Simulation summary

Crystal  Symmetry  System  Functional  Remark  Result
one O atom on free-standing graphene with a trivacancy  -  -  RPBE-D3(0) on r2SCAN+rVV10 geometries  barely checked against measurements  binding energy E<sub>b</sub> at the lowest-energy site (with respect to the isolated atom, positive for binding) 6.79 eV; E<sub>ads</sub>(½ O<sub>2</sub>) at the deepest site -3.91 eV; energy relative to an adatom on the pristine sheet, at its deepest site -4.97 eV
NiAl (nickel monoaluminide)  Pm-3m  Si_Al–O_Ni pair with O off-center, CsCl-type structure, 108-site supercell, pair separation 3.29 Å, lattice-site separation 2.48 Å, no shared host neighbors, O coordinated by 4 Al and 1 Ni  RPBE on rescaled r2SCAN geometries  not checked against measurements; may include binding to the vacancy beside O  pair binding energy (positive when binding is favorable) -0.011 eV
RuAl (ruthenium monoaluminide)  Pm-3m  interstitial-interstitial N–O complex, CsCl-type, 108 sites, 3.02 Å separation, no host atom shared as a neighbour, N surrounded by 2 Al and 4 Ru, O by 2 Al and 2 Ru  PBEsol on rescaled r2SCAN geometries  not checked against measurements; the interaction reaches far, so further shells and periodic images may matter  pair binding energy (positive when binding is favorable) -0.344 eV
Ru (elemental ruthenium)  P6<sub>3</sub>/mmc  interstitial-interstitial C–O complex, separated by 3.16 Å, 1 host atom adjacent to both, 6 Ru around C, 4 Ru around O, 96-site supercell  PBEsol on rescaled r2SCAN geometries  not checked against measurements; may not be converged with the cell's size  pair binding energy (positive when binding is favorable) -0.168 eV
one S atom on free-standing graphene with a six-atom hole (one ring)  -  -  RPBE-D3(0) on r2SCAN+rVV10 geometries  barely checked against measurements  binding energy E<sub>b</sub> at the lowest-energy site (with respect to the isolated atom, positive for binding) 7.37 eV; energy relative to an adatom on the pristine sheet, at its deepest site -6.76 eV
one Cl atom on free-standing graphene with a divacancy  -  -  RPBE-D3(0) on r2SCAN+rVV10 geometries  barely checked against measurements  binding energy E<sub>b</sub> at the lowest-energy site (with respect to the isolated atom, positive for binding) 1.32 eV; E<sub>ads</sub>(½ Cl<sub>2</sub>) at the deepest site -0.02 eV; energy relative to an adatom on the pristine sheet, at its deepest site -0.33 eV
one cadmium atom on free-standing monolayer 1H-WSe<sub>2</sub> with a vacancy of one tungsten and three of its selenium neighbours (cut from the upper face)  -  -  rev-vdW-DF2 on r2SCAN+rVV10 geometries  the same calculation in r2SCAN+rVV10 missed its lab check  E<sub>ads</sub> at the most favorable site, referenced to the isolated atom, positive for binding 0.82 eV; ΔE<sub>TS</sub> for atom permeation, referenced to the gas-phase atom -0.35 eV; energy at the most stable site relative to an adatom on the pristine sheet -0.66 eV; transition-state energy for passing through the sheet, relative to an adatom on the pristine sheet -0.19 eV
one Na atom on defective free-standing monolayer 1H-MoS<sub>2</sub> (a single V_S in the upper face) under 6% biaxial tension  -  -  r2SCAN+rVV10  this method missed its lab check  E<sub>ads</sub> at the most favorable site, referenced to the isolated atom, positive for binding 2.80 eV; ΔE<sub>TS</sub> for atom permeation, referenced to the gas-phase atom 0.65 eV; energy at the most stable site relative to bulk Na -1.66 eV; energy of the penetration transition state referenced to bulk Na 1.79 eV; energy at the most stable site relative to an adatom on the pristine sheet -0.38 eV; transition-state energy for passing through the sheet, relative to an adatom on the pristine sheet 3.07 eV
single C atom on free-standing 1H-WSe<sub>2</sub> (monolayer), two Se vacancies, one per face, at the shortest possible distance  -  -  HSE06-D3(BJ) on r2SCAN+rVV10 geometries  barely checked against measurements  binding energy E<sub>b</sub> at the lowest-energy site (with respect to the isolated atom, positive for binding) 8.54 eV
Co (cobalt metal)  Fm-3m  Mn-F complex (substitutional Mn and off-center substitutional F on two Co sites), supercell of 108 sites, pair distance 4.25 Å, ideal sites 3.51 Å apart, no shared host neighbours, F with 4 neighbouring Co  RPBE on rescaled r2SCAN geometries  the same calculation in r2SCAN missed its lab check on indium's pairs in Cu and Ag; may include binding to the vacancy beside F  pair binding energy (positive when binding is favorable) -0.026 eV
NiSi (nickel monosilicide)  Pnma  substitutional-interstitial As-H pair (As on the Si site), MnP structure type, 96-site supercell model, r = 3.77 Å, 1 common host neighbor, H next to 3 Ni and 2 Si  r²SCAN  not checked against measurements  pair binding energy (positive when binding is favorable) -0.003 eV
one Se atom on free-standing pristine monolayer 1H-WS2  -  -  r2SCAN+rVV10  barely checked against measurements  binding energy E<sub>b</sub> at the lowest-energy site (with respect to the isolated atom, positive for binding) 1.35 eV
single hydrogen atom on an unsupported h-BN monolayer missing one nitrogen atom  -  the two faces of the relaxed defect are inequivalent, one labelled upper  HSE06-D3(BJ) on r2SCAN+rVV10 geometries  barely checked against measurements  binding energy E<sub>b</sub> at the lowest-energy site (with respect to the isolated atom, positive for binding) 4.08 eV; E<sub>ads</sub>(½ H<sub>2</sub>) at the deepest site -1.82 eV; energy relative to an adatom on the pristine sheet, at its deepest site -4.05 eV
Rh (elemental rhodium)  Fm-3m  interstitial-interstitial C–H complex, separated by 3.98 Å, 1 host atom adjacent to both, 6 Rh around C, 6 Rh around H, 108-site supercell  r²SCAN  not checked against measurements  pair binding energy (positive when binding is favorable) -0.047 eV
Mo (molybdenum)  Im-3m  pair of substitutional Cu and S atoms on the Mo sublattice, 108 sites, pair separation 2.96 Å, site-to-site distance 2.73 Å, zero shared host neighbours  RPBE on rescaled r2SCAN geometries  the same calculation in r2SCAN missed its lab check on indium's pairs in Cu and Ag  pair binding energy (positive when binding is favorable) 0.098 eV
one Re atom on free-standing monolayer 1T-PtS2 with one S vacancy in the upper face  -  -  HSE06+rVV10 on r2SCAN+rVV10 geometries  the same calculation in r2SCAN+rVV10 missed its lab check; a lower state that displaces an atom of the sheet isn't counted; a site away from the opening is lower  E<sub>ads</sub> at the most favorable site, referenced to the isolated atom, positive for binding 5.01 eV